Calculated properties

r²SCAN run on La3N2Cl (P63/mmc) finished: bare intraband plasma frequency ħω_p = 3.06 eV, unscreened plasma energy (minimum over polarisation directions) = 0.70 eV, lowest-energy plasmon = 11.47 eV, plasmonic figure of merit −ε′/ε″ at 633 nm = 0.58, total solar absorptance of an opaque surface = 56 %, T_vis of a 10 nm film = 83 %
r²SCAN+rVV10 run on Y3ZrBi5 (P63/mcm) finished: bare intraband plasma frequency ħω_p = 3.16 eV, unscreened plasma energy (minimum over polarisation directions) = 1.92 eV, lowest-energy plasmon = 15.07 eV, total solar absorptance of an opaque surface = 44 %, T_vis of a 10 nm film = 18 %, energy width ΔE of the hyperbolic window = 0.05 eV
r²SCAN run on ZrRuRhGa (F-43m) finished: bare intraband plasma frequency ħω_p = 1.56 eV, lowest-energy plasmon = 15.00 eV, total solar absorptance of an opaque surface = 48 %, T_vis of a 10 nm film = 24 %, ⟨ε2^inter⟩ (800–2500 nm) = 29
r²SCAN run on CrMn2Co (Fm-3m) finished: bare intraband plasma frequency ħω_p = 3.65 eV, lowest-energy plasmon = 15.21 eV, total solar absorptance of an opaque surface = 48 %, T_vis of a 10 nm film = 15 %, ⟨ε2^inter⟩ (800–2500 nm) = 13
r²SCAN run on Nd2Pd3Ge5 (Ibam) finished: bare intraband plasma frequency ħω_p = 3.26 eV, unscreened plasma energy (minimum over polarisation directions) = 2.50 eV, lowest-energy plasmon = 15.30 eV, plasmonic figure of merit −ε′/ε″ at 633 nm = 0.06, total solar absorptance of an opaque surface = 41 %, T_vis of a 10 nm film = 25 %
r²SCAN run on Zn2InGa6 (C2/m) finished: bare intraband plasma frequency ħω_p = 7.68 eV, unscreened plasma energy (minimum over polarisation directions) = 6.03 eV, lowest-energy plasmon = 12.93 eV, plasmonic figure of merit −ε′/ε″ at 633 nm = 1.4, total solar absorptance of an opaque surface = 16 %, T_vis of a 10 nm film = 10 %
r²SCAN run on Sr2Au3Bi (Fmmm) finished: bare intraband plasma frequency ħω_p = 3.09 eV, unscreened plasma energy (minimum over polarisation directions) = 0.77 eV, lowest-energy plasmon = 8.97 eV, plasmonic figure of merit −ε′/ε″ at 633 nm = 0.26, total solar absorptance of an opaque surface = 50 %, T_vis of a 10 nm film = 38 %
r²SCAN run on Pd8Si2Te (C2/m) finished: bare intraband plasma frequency ħω_p = 4.55 eV, unscreened plasma energy (minimum over polarisation directions) = 3.82 eV, lowest-energy plasmon = 16.67 eV, plasmonic figure of merit −ε′/ε″ at 633 nm = 0.24, total solar absorptance of an opaque surface = 39 %, T_vis of a 10 nm film = 28 %
r²SCAN run on CoNi9Zn2 (P4/mmm) finished: bare intraband plasma frequency ħω_p = 5.17 eV, unscreened plasma energy (minimum over polarisation directions) = 4.67 eV, lowest-energy plasmon = 11.21 eV, plasmonic figure of merit −ε′/ε″ at 633 nm = 0.60, total solar absorptance of an opaque surface = 28 %, T_vis of a 10 nm film = 22 %
r²SCAN run on La3Rh8In (R3m) finished: bare intraband plasma frequency ħω_p = 3.03 eV, unscreened plasma energy (minimum over polarisation directions) = 2.66 eV, lowest-energy plasmon = 10.37 eV, plasmonic figure of merit −ε′/ε″ at 633 nm = 0.31, total solar absorptance of an opaque surface = 37 %, T_vis of a 10 nm film = 20 %
r²SCAN run on Ca8ZnGa2 (C2/m) finished: bare intraband plasma frequency ħω_p = 1.84 eV, unscreened plasma energy (minimum over polarisation directions) = 1.29 eV, lowest-energy plasmon = 10.41 eV, plasmonic figure of merit −ε′/ε″ at 633 nm = 0.47, total solar absorptance of an opaque surface = 41 %, T_vis of a 10 nm film = 35 %
r²SCAN run on La3RhAuO (P21/m) finished: bare intraband plasma frequency ħω_p = 1.90 eV, unscreened plasma energy (minimum over polarisation directions) = 1.49 eV, lowest-energy plasmon = 11.63 eV, plasmonic figure of merit −ε′/ε″ at 633 nm = 0.08, total solar absorptance of an opaque surface = 50 %, T_vis of a 10 nm film = 42 %
r²SCAN run on Sr2Zn3Ga4Ge (P-4m2) finished: bare intraband plasma frequency ħω_p = 4.84 eV, unscreened plasma energy (minimum over polarisation directions) = 2.88 eV, lowest-energy plasmon = 12.78 eV, plasmonic figure of merit −ε′/ε″ at 633 nm = 0.15, total solar absorptance of an opaque surface = 38 %, T_vis of a 10 nm film = 22 %
r²SCAN+rVV10 run on AgSn2Se4 (Fd-3m) finished: bare intraband plasma frequency ħω_p = 3.03 eV, lowest-energy plasmon = 0.93 eV, optical transparency window width ΔE above the plasmon = 0.39 eV, total solar absorptance of an opaque surface = 68 %, T_vis of a 10 nm film = 57 %, ⟨ε2^inter⟩ (800–2500 nm) = 0.58
r²SCAN run on MnCuAuGa (F-43m) finished: bare intraband plasma frequency ħω_p = 6.94 eV, lowest-energy plasmon = 13.53 eV, plasmonic figure of merit −ε′/ε″ at 633 nm = 0.61, total solar absorptance of an opaque surface = 36 %, T_vis of a 10 nm film = 38 %, ⟨ε2^inter⟩ (800–2500 nm) = 18
r²SCAN run on Ca2MgAl3 (R-3m) finished: bare intraband plasma frequency ħω_p = 5.79 eV, unscreened plasma energy (minimum over polarisation directions) = 4.75 eV, lowest-energy plasmon = 12.39 eV, plasmonic figure of merit −ε′/ε″ at 633 nm = 0.48, total solar absorptance of an opaque surface = 33 %, T_vis of a 10 nm film = 28 %
r²SCAN run on HfGaSi (Cmcm) finished: bare intraband plasma frequency ħω_p = 5.14 eV, unscreened plasma energy (minimum over polarisation directions) = 4.21 eV, lowest-energy plasmon = 17.60 eV, total solar absorptance of an opaque surface = 45 %, T_vis of a 10 nm film = 22 %, energy width ΔE of the hyperbolic window = 0.00 eV
r²SCAN run on Cu3Ag (P4/mmm) finished: bare intraband plasma frequency ħω_p = 8.66 eV, unscreened plasma energy (minimum over polarisation directions) = 8.48 eV, plasmonic figure of merit −ε′/ε″ at 633 nm = 1.9, total solar absorptance of an opaque surface = 18 %, T_vis of a 10 nm film = 43 %, energy width ΔE of the hyperbolic window = 0.00 eV
r²SCAN run on LuThPd2 (Amm2) finished: bare intraband plasma frequency ħω_p = 4.18 eV, unscreened plasma energy (minimum over polarisation directions) = 3.63 eV, lowest-energy plasmon = 12.70 eV, plasmonic figure of merit −ε′/ε″ at 633 nm = 0.06, total solar absorptance of an opaque surface = 42 %, T_vis of a 10 nm film = 32 %
r²SCAN+rVV10 run on BaSr2LaSe4 (P2/m) finished: bare intraband plasma frequency ħω_p = 2.95 eV, unscreened plasma energy (minimum over polarisation directions) = 2.80 eV, lowest-energy plasmon = 1.21 eV, onset of interband transitions = 0.61 eV, optical transparency window width ΔE above the plasmon = 0.00 eV, total solar absorptance of an opaque surface = 76 %
r²SCAN run on Rh4Pt (Immm) finished: bare intraband plasma frequency ħω_p = 8.82 eV, unscreened plasma energy (minimum over polarisation directions) = 8.43 eV, lowest-energy plasmon = 8.71 eV, plasmonic figure of merit −ε′/ε″ at 633 nm = 1.2, total solar absorptance of an opaque surface = 16 %, T_vis of a 10 nm film = 11 %
r²SCAN run on HfZr2AuN (P4/mmm) finished: bare intraband plasma frequency ħω_p = 3.89 eV, unscreened plasma energy (minimum over polarisation directions) = 3.67 eV, lowest-energy plasmon = 3.72 eV, optical transparency window width ΔE above the plasmon = 0.00 eV, total solar absorptance of an opaque surface = 48 %, T_vis of a 10 nm film = 20 %
r²SCAN run on Ni2B (Fm-3m) finished: bare intraband plasma frequency ħω_p = 6.28 eV, lowest-energy plasmon = 8.59 eV, plasmonic figure of merit −ε′/ε″ at 633 nm = 0.51, total solar absorptance of an opaque surface = 38 %, T_vis of a 10 nm film = 29 %, ⟨ε2^inter⟩ (800–2500 nm) = 21
r²SCAN run on LaAu4In2 (I4/mmm) finished: bare intraband plasma frequency ħω_p = 4.66 eV, lowest-energy plasmon = 11.16 eV, plasmonic figure of merit −ε′/ε″ at 633 nm = 0.38, total solar absorptance of an opaque surface = 34 %, T_vis of a 10 nm film = 19 %, energy width ΔE of the hyperbolic window = 0.00 eV
r²SCAN run on Fe2IrGe (F-43m) finished: bare intraband plasma frequency ħω_p = 5.55 eV, lowest-energy plasmon = 9.05 eV, plasmonic figure of merit −ε′/ε″ at 633 nm = 0.20, total solar absorptance of an opaque surface = 42 %, T_vis of a 10 nm film = 22 %, ⟨ε2^inter⟩ (800–2500 nm) = 20
r²SCAN run on Ti2Zn5Al (Pbam) finished: bare intraband plasma frequency ħω_p = 3.95 eV, unscreened plasma energy (minimum over polarisation directions) = 3.76 eV, lowest-energy plasmon = 14.49 eV, total solar absorptance of an opaque surface = 47 %, T_vis of a 10 nm film = 30 %, energy width ΔE of the hyperbolic window = 0.00 eV
r²SCAN run on Ca5CuGa4 (P4/mmm) finished: bare intraband plasma frequency ħω_p = 5.83 eV, unscreened plasma energy (minimum over polarisation directions) = 5.16 eV, lowest-energy plasmon = 11.30 eV, plasmonic figure of merit −ε′/ε″ at 633 nm = 1.1, total solar absorptance of an opaque surface = 30 %, T_vis of a 10 nm film = 42 %
r²SCAN run on Rh2MnSi (Fm-3m) finished: bare intraband plasma frequency ħω_p = 4.77 eV, lowest-energy plasmon = 17.50 eV, total solar absorptance of an opaque surface = 51 %, T_vis of a 10 nm film = 31 %, ⟨ε2^inter⟩ (800–2500 nm) = 17
r²SCAN run on Ni2PtSe4 (Fd-3m) finished: bare intraband plasma frequency ħω_p = 3.86 eV, lowest-energy plasmon = 20.27 eV, plasmonic figure of merit −ε′/ε″ at 633 nm = 0.34, total solar absorptance of an opaque surface = 41 %, T_vis of a 10 nm film = 32 %, ⟨ε2^inter⟩ (800–2500 nm) = 39
r²SCAN run on cubic Laves phase LaAl2 (Fd-3m) finished: bare intraband plasma frequency ħω_p = 3.74 eV, lowest-energy plasmon = 12.98 eV, plasmonic figure of merit −ε′/ε″ at 633 nm = 0.02, total solar absorptance of an opaque surface = 36 %, T_vis of a 10 nm film = 16 %, ⟨ε2^inter⟩ (800–2500 nm) = 52
r²SCAN run on Mg3In12Bi (P4/mmm) finished: bare intraband plasma frequency ħω_p = 6.95 eV, unscreened plasma energy (minimum over polarisation directions) = 6.16 eV, lowest-energy plasmon = 11.27 eV, plasmonic figure of merit −ε′/ε″ at 633 nm = 2.4, total solar absorptance of an opaque surface = 11 %, T_vis of a 10 nm film = 14 %
r²SCAN run on In8Bi (I4/mmm) finished: bare intraband plasma frequency ħω_p = 7.39 eV, unscreened plasma energy (minimum over polarisation directions) = 7.15 eV, lowest-energy plasmon = 11.11 eV, plasmonic figure of merit −ε′/ε″ at 633 nm = 2.0, total solar absorptance of an opaque surface = 11 %, T_vis of a 10 nm film = 14 %